DFT results

- wurtzite AlN in P63mc, Ge on Al's site next to S on N's site, in its lowest form at each charge: HSE06 (remark: not checked against measurements) change in defect formation energy at -1.5% volumetric strain under hydrostatic deformation, charge state -1, Fermi level at the VBM 437 meV, change in defect formation energy at +1.5% volumetric strain under hydrostatic deformation, charge state -1, Fermi level at the VBM -432 meV, strain-induced shift in formation energy under -2% in-plane biaxial strain on (001), q = -1, E<sub>F</sub> = E<sub>VBM</sub> 806 meV, strain-induced shift in formation energy under +2% in-plane biaxial strain on (001), q = -1, E<sub>F</sub> = E<sub>VBM</sub> -896 meV, change in defect formation energy at -1% strain under uniaxial stress along [100] for charge state -1, most favorable orientation, Fermi level at the VBM 124 meV, change in defect formation energy at +1% strain under uniaxial stress along [100] for charge state -1, most favorable orientation, Fermi level at the VBM -177 meV
- monoclinic HfO2 in P21/c, Sn on Hf's site next to interstitial Li, in its lowest form at each charge: HSE06 (remark: not checked against measurements) change in defect formation energy at -1.5% volumetric strain under hydrostatic deformation, charge state +1, Fermi level at the VBM 58 meV, change in defect formation energy at +1.5% volumetric strain under hydrostatic deformation, charge state +1, Fermi level at the VBM -85 meV, strain-induced shift in formation energy under -2% in-plane biaxial strain on (001), q = +1, E<sub>F</sub> = E<sub>VBM</sub> -85 meV, strain-induced shift in formation energy under +2% in-plane biaxial strain on (001), q = +1, E<sub>F</sub> = E<sub>VBM</sub> -15 meV, ΔE^f (q = +1, E<sub>F</sub> = E<sub>v</sub>, σ ∥ [100], ε = -1%) 3 meV, ΔE^f (q = +1, E<sub>F</sub> = E<sub>v</sub>, σ ∥ [100], ε = +1%) -4 meV